DFT results

| Compound | Space group | Case | Method | Result |
|---|---|---|---|---|
| Ruddlesden-Popper Ba2PbO4 | I4/mmm, No. 139 | temperature: 300, carriers: electrons, doping: 19 | r2SCAN | AMSET electron mobility along the second-best axis at 300 K 30 cm2/V·s; fraction of electron scattering due to polar phonons in the pure crystal at 300 K 99 %; μe (n = 10¹⁹ cm⁻³, 300 K, AMSET) 54 cm2/V·s; σ (AMSET, ne = 10¹⁹ cm⁻³, T = 300 K) 87 S/cm; maximum figure of merit zT under electron doping at 300 K using an assumed lattice thermal conductivity 0.09; deformation potential constant E1 for electrons 3.4 eV |
| PbSb2O6-type SrSb2O6 | - | temperature: 300, carriers: electrons, doping: 19 | r2SCAN | AMSET electron mobility along the second-best axis at 300 K 49 cm2/V·s; fraction of electron scattering due to polar phonons in the pure crystal at 300 K 97 %; μe (n = 10¹⁹ cm⁻³, 300 K, AMSET) 54 cm2/V·s; σ (AMSET, ne = 10¹⁹ cm⁻³, T = 300 K) 87 S/cm; maximum figure of merit zT under electron doping at 300 K using an assumed lattice thermal conductivity 0.08; deformation potential constant E1 for electrons 6.0 eV |
| Li2SnTeO6 | R3 | temperature: 300, carriers: electrons, doping: 19 | r2SCAN | AMSET electron mobility along the second-best axis at 300 K 68 cm2/V·s; fraction of electron scattering due to polar phonons in the pure crystal at 300 K 94 %; 1/τ_POP (electrons, pure crystal, 300 K) 44.3 per ps; μe (n = 10¹⁹ cm⁻³, 300 K, AMSET) 70 cm2/V·s; σ (AMSET, ne = 10¹⁹ cm⁻³, T = 300 K) 113 S/cm; maximum figure of merit zT under electron doping at 300 K using an assumed lattice thermal conductivity 0.10 |